DFT results

Formula; Space group; Functional; Remark; Hole mass (harmonic mean over directions) [m_e]
Na₂LiAgCl₄; R3̄m, no. 166; PBE; doubtful; 2.489